formula, symmetry, case, method, remark, result
an isolated pair of neutral Cl and Xe atoms, -, "lowest electronic state found, spin-unrestricted", scalar-relativistic r2SCAN, -, expectation value of S² (0.6 Å apart) 3.76; expectation value of S² (0.7 Å apart) 3.76; expectation value of S² (0.8 Å apart) 3.76; expectation value of S² (0.9 Å apart) 0.75; expectation value of S² (1 Å apart) 0.75; expectation value of S² (1.1 Å apart) 0.75
the gas-phase ion-pair formation e⁻ + FeBr(CO)4 → Fe(CO)4⁺ + Br⁻ + e⁻, -, -, B2GP-PLYP-D3(BJ)//ωB97X-D3(BJ), not checked against measurements; a ground state's spin is unsure, thermochemical threshold energy at 0 K 7.07 eV
gaseous NbO2(OH), -, name: hydroxodioxoniobium, ωB97X-D3(BJ), -, zero-point energy 0.512 eV; lowest harmonic wavenumber 152 cm-1; highest harmonic wavenumber 3950 cm-1
solution-phase reaction HCl + Ge(OH)₃(NHGeH₃) → GeH₃(NH₂) + GeCl(OH)₃ (solvent: water), -, "1 M undissociated species in pure water, implicit solvent only", r2SCAN-D4/SMD//B3LYP-D4, checked against only a few measurements, Gibbs energy of reaction at 25 °C -46.5 kJ/mol
a-In–Ga–Zn–O with cation ratio In:Ga:Zn = 10:1:1, -, "O atom (neighbours In at 2.03 Å (which has 4 O), In at 2.15 Å (5 O), In at 2.36 Å (6 O); 1.37 Å from the defect) at an O vacancy (charge +2; the missing O was bonded to 3 In; nearest metals In at 2.1 Å, In at 2.3 Å, In at 2.5 Å, In at 2.9 Å and In at 3.4 Å)", r2SCAN with a full core hole, such values missed their lab check; a learned potential made the glass, shift of the onset of the O K-edge absorption (relative to the same atom without the defect) -0.86 eV; shift of the centroid of the O K-edge absorption (relative to the same atom without the defect) -0.61 eV
an extra In atom in hydrogenated amorphous silicon nitride (SiN:H) with 20% H, -, "charge +2, Fermi level at mid-gap, mean over cells' lowest sites", HSE06 on r2SCAN geometries, not checked against measurements; the glass is a bond-switching model; the guest binds to a flaw of the glass in some cells, solution energy (against a free In atom) 0.88 eV
Si dangling bond (backed by two O and one Si) with added H near the interface of SiO2 on Si(111), -, "a-SiO₂ side of interface 1, d = 1.4 Å", DFT (r2SCAN), one site in one model; a lower structure may be missing; the same calculation in HSE06 missed its lab check, passivation reaction energy (negative if exothermic) exchanging atoms with H2 molecules (Fermi level at mid-gap of Si) -1.50 eV
bare NiAl(110) surface, -, "surface Ni atom (bonded to 6 Al and 4 Ni, and to Cl of the adsorbate; 0.2 Å below the adsorbate-free surface's top heavy atom; one of 2 alike) beside reacted Cl2 (split into 2 × Cl (on Al and Ni)), at a coverage of 1.08/nm²", r2SCAN on r2SCAN+rVV10 geometries, other products may be lower, "Bader charge of Ni (ground state) -1.39 e; Bader charge of Ni (with the core hole, counting its charge) -0.64 e"
bare W(110), -, "reaction Hf(NMe2)4 → Hf(NMe2)3* + NMe2* (Hf(NMe2)4 = tetrakis(dimethylamido)hafnium) at a full inhibitor layer of (dimethylamino)trimethylsilane (bound by SiMe3(NMe2) → SiC5H14N* + ½ H2; 2.0 per nm²), 1.48 nm² cell, gas at 10 Pa", transition-state theory on r2SCAN+rVV10, "not checked against measurements; an unconfirmed saddle; other bonds change too; the inhibitors move aside, over an unknown barrier; the product can fall back, so it assumes a further step that takes 1 s; with estimated vibrations", "log10 of the net rate per site in s⁻¹, ignoring competing reactions (150 °C) -28.0; log10 of the net rate per site in s⁻¹, ignoring competing reactions (250 °C) -26.4; log10 of the net rate per site in s⁻¹, ignoring competing reactions (350 °C) -25.3"
the reaction CH3CH2CH2CH3* → CH3CH2CH2CH2* + H* on Al-terminated RuAl(100), -, -, rev-vdW-DF2, -, C-H distance in the transition state (breaking bond) 1.53 Å; magnitude of the transition state's imaginary frequency (rigid slab) 1339 cm-1; net Bader charge on the adsorbate in the transition state -0.68 e; zero-point correction to the forward barrier -0.18 eV
pair of neutral Ge and Kr atoms in vacuum, -, "zero of energy at infinitely separated atoms, lowest electronic state obtained", scalar-relativistic MP2, not checked against measurements, interaction energy (0.35 Å apart) 5024.0 eV; interaction energy (0.4 Å apart) 3518.1 eV; interaction energy (0.45 Å apart) 2514.5 eV; interaction energy (0.5 Å apart) 1838.5 eV; interaction energy (0.6 Å apart) 1057.0 eV; interaction energy (0.7 Å apart) 586.1 eV
Br₂La₂P, P-3m1, DFT-r2SCAN optimised crystal structure, r2SCAN + Boltzmann transport with a constant relaxation time, "this method missed its lab check on Hall coefficients for a constant mean free path; without dispersion, so weakly bound layers or chains may lie too far apart; so anisotropic that a polycrystal's value can lie far from the mean; numerically unsure, as it hardly conducts in one direction", ordinary weak-field Hall coefficient at 295 K (negative if electron-like) (field along a) -8.57 ×10⁻¹⁰ m³/C; ordinary weak-field Hall coefficient at 295 K (negative if electron-like) (field along c) -7.67 ×10⁻¹⁰ m³/C; ordinary weak-field Hall coefficient at 295 K (negative if electron-like) (averaged over directions) -8.27 ×10⁻¹⁰ m³/C
the gas-phase dissociative electron attachment e⁻ + WF5(NCO) → WF4(NCO)⁻ + F, -, -, PBE0-D3(BJ)//ωB97X-D3(BJ), not checked against measurements, thermochemical threshold energy at 0 K 2.27 eV
gas-phase dissociative electron attachment e⁻ + Zr(NMe2)(OH) → Zr(OH)⁻ + NMe2, -, -, ωB97M-V//ωB97X-D3(BJ), not checked against measurements; a ground state's spin is unsure; spin-contaminated, thermochemical threshold energy at 0 K 3.24 eV
near-surface diffusion of O deeper into Al/Sc-terminated Al₃Sc(111), -, "O areal density 1.1 nm⁻², from the energetically preferred site in the top 2.15 Å to that 2.15–4.3 Å below the surface", RPBE on rescaled rev-vdW-DF2 geometries, not checked against measurements, overall barrier (without zero-point energy) 0.42 eV
Fe_4/ML-WSe₂ (ML = monolayer), -, adsorbed without reacting with the surface, HSE06+D3(BJ)//r2SCAN+rVV10, the same calculation in r2SCAN+rVV10 missed its lab check; the flat form isn't level, energy of the heaped or upright form less the flat-lying form -0.30 eV
"H-transfer step from adsorbed HCO to the Ni(111) surface, HCO* → CO* + H*", -, -, harmonic transition-state theory on RPBE//rev-vdW-DF2, -, "log10 of the forward rate constant in s⁻¹ (200 °C) 11.2; log10 of the forward rate constant in s⁻¹ (300 °C) 11.6; log10 of the forward rate constant in s⁻¹ (400 °C) 11.8; log10 of the backward rate constant in s⁻¹ (300 °C, per site at unit coverages) -0.9"
"(Y, Li) co-doped anatase TiO₂ (2 Y_Ti + 2 Li_i in 8 f.u.)", -, "lowest-energy configuration found, relaxed to zero stress, space group P-1", r2SCAN+rVV10, not checked against measurements; the anatase cell is partly reconstructed, effective coordination number of Y 6.7; largest displacement of Y from its ideal site 0.65 Å; largest displacement of O from its ideal site 1.01 Å; mean bond length of Li 1.912 Å; shortest bond of Li 1.872 Å; effective coordination number of Li 5
5-layer stack of WS2 in AbA BcB CbC AcA CaC stacking, -, "sites labeled bottom to top, uppercase for anions and lowercase for cations", rev-vdW-DF2 with spin-orbit coupling, not checked against measurements, valence band maximum relative to the vacuum above (at Γ) -5.317 eV; share of the valence band maximum on layer 1 from the bottom 6 %; share of the valence band maximum on layer 2 from the bottom 32 %; share of the valence band maximum on layer 3 from the bottom 40 %; share of the valence band maximum on layer 4 from the bottom 19 %; share of the valence band maximum on layer 5 from the bottom 3 %
B₆Ta₅, Cmmm, "r2SCAN-relaxed structure, a < c < b", PBEsol + Boltzmann transport with a constant mean free path, the same calculation in r2SCAN missed its lab check, ordinary weak-field Hall coefficient at 295 K (negative if electron-like) (field along a) -4.92 ×10⁻¹⁰ m³/C; ordinary weak-field Hall coefficient at 295 K (negative if electron-like) (field along b) -2.74 ×10⁻¹⁰ m³/C; ordinary weak-field Hall coefficient at 295 K (negative if electron-like) (field along c) -0.689 ×10⁻¹⁰ m³/C; ordinary weak-field Hall coefficient at 295 K (negative if electron-like) (averaged over directions) -2.78 ×10⁻¹⁰ m³/C
"solid Rh(C15H27Si)(C6H10) (C15H27Si has SMILES Cc1c(C)c([Si](C)(C)C(C)(C)C)[c-](C)c1C, C6H10 has SMILES C=C(C)C(=C)C)", -, "molecular crystal, space group P-1, 2 formula units per primitive cell", rev-vdW-DF2, this method missed its lab check on differences between like compounds; this functional's sublimation energies depend on the pseudopotentials, static sublimation energy (no vibrations) 126.2 kJ/mol; sublimation enthalpy at 298 K (estimated as the static energy minus 2RT) 121.2 kJ/mol; energy to separate the crystal into unrelaxed molecules 129.1 kJ/mol; energy change of a free molecule on relaxing from its shape in the crystal -3.0 kJ/mol
V_O–H complex with a single H in a-InGaZnO₄ (quenched at 3 K/ps), -, "In-bound H in charge state +1, bond length 1.85 Å, min. H···O separation 2.52 Å", DFT (r2SCAN), a learned potential made the glass; this method's wavenumbers just missed their lab check, highest harmonic wavenumber of H 1367 cm-1; Bader charge of H -0.45 e
Cl at the Σ9 (114)[1-10] symmetric tilt grain boundary in fcc Rh, -, one solute atom per 1.23 nm², DFT (r2SCAN), only its sign was checked against measurements; the host has moments that may be an artifact; the fracture surfaces are metastable, Rice-Wang change in the work of separation per solute atom (negative if embrittling) (solute left where the cleavage finds it) -3.10 eV; change in the work of separation per area (solute left where the cleavage finds it) -0.41 J/m²
Co, P63/mmc, "B trapped at a vacancy, ferromagnetic, vacancies in equilibrium, under 1 bar each of B2H6 and H2, if no compound forms", r2SCAN on rescaled RPBE geometries, "not checked against measurements; this functional tends to overestimate metals' moments; beyond the dilute limit, so only a formal value", log10 of the solubility in B atoms per host atom (400 °C) 0.7; log10 of the solubility in B atoms per host atom (800 °C) 3.2
unsupported 8-cation-layer HfO₂ (001) slab cleaved from the monoclinic P21/c phase, -, with 2 adsorbed H₂O per face in a 26 Å² surface unit cell, r2SCAN+rVV10, not checked against measurements, surface stress along the cell's 5.09 Å edge (positive if tensile) 0.20 N/m; surface stress perpendicular to the cell's 5.09 Å edge (positive if tensile) 1.47 N/m; magnitude of the shear surface stress along the cell's 5.09 Å edge 0.61 N/m
a-In–Ga–Zn–O with cation ratio In:Ga:Zn = 2:1:1, -, "Ga atom (bonded to 4 O; 3.59 Å from the defect) at an O vacancy holding two H (charge 0; as two H on metals; the missing O was bonded to 2 Ga and 1 Zn; nearest metals Ga at 1.9 Å, Zn at 1.9 Å, Ga at 2.2 Å, Ga at 2.8 Å and In at 3.6 Å)", HSE06 on r2SCAN geometries, "such values missed their lab check; a learned potential made the glass; includes a lasting rearrangement of the glass; the sign means little, as η is near 1", quadrupole coupling C_Q of ⁷¹Ga 23.7 MHz
perovskite-structured SrSnO₃, -, "(111) film, -2% epitaxial strain, P21/c structure, pseudocubic cell with a ≤ b ≤ c", PBEsol on r2SCAN+rVV10 geometries, not checked against measurements, mean Born effective charge of Sr along a 2.50 e; mean Born effective charge of Sr along b 2.54 e; mean Born effective charge of Sr along c 2.54 e; mean Born effective charge of Sn along a 4.27 e; mean Born effective charge of Sn along b 4.26 e; mean Born effective charge of Sn along c 4.26 e
AsGa, -, "phosphorus atom occupying a gallium lattice site, lowest-energy structure taken separately for each charge", DD-r2SCAN, -, transition level above valence band (+2/+1) 0.65 eV; pressure coefficient of the transition level's height above the valence band (+2/+1) 13 meV/GPa; pressure coefficient of the transition level's depth below the conduction band (+2/+1) 101 meV/GPa
clean Si0.25Ge0.75(001)-2×1, -, "band of the Si-Si stretch of SiH bonded to two Cl and Si (mixed with the motion of the slab's own bonds; symmetric Si-Cl stretch of Cl bonded to Si; one mode per cell) at the reacting site after the step SiH2Cl2(g) → SiHCl2* + H* (at the two atoms of one dimer (bare Si and bare Si)), in-plane cell area of 2.5 nm²", DFT (PBEsol), the product may have lower forms, mean length of the stretching bonds 2.326 Å
"model native oxide of Cu: Cu₂O(100), bridging OH coverage 5.6 per nm²", -, "reaction O-H* + MoCl5 → O-MoCl4* + HCl at a full inhibitor layer of (dimethylamino)trimethylsilane (bound by SiMe3(NMe2) + H* → SiC3H9* + C2H7N; 2.8 per nm²), A = 1.43 nm² per cell", r2SCAN+rVV10, an unconfirmed saddle, Bader charge of the reacting O atom at the transition state -1.01 e; Bader charge of the reacting H atom at the transition state 0.41 e; Bader charge of the reacting Mo atom at the transition state 2.07 e; Bader charge of the reacting Cl atom at the transition state -0.47 e
bare rutile TiO2(110), -, "top Ti atom (originally bonded to 5 O) carrying 1 HCOO (the surface has 1 H on its O atoms), 1.15 nm² cell", r2SCAN+rVV10, sensitive to the slab's thickness, Bader charge of the Ti atom 2.38 e; total Bader charge of the ligands -0.64 e; outward displacement of the Ti atom 0.16 Å; length of the Ti atom's shortest bond to the surface 1.93 Å; number of the Ti atom's remaining bonds to the surface 5
gas-phase dissociative ionization e⁻ + BCl(NEtMe) → BCl + NEtMe⁺ (rearranged) + 2 e⁻, -, -, r2SCAN-D4//ωB97X-D3(BJ), not checked against measurements, thermochemical threshold energy at 0 K 9.20 eV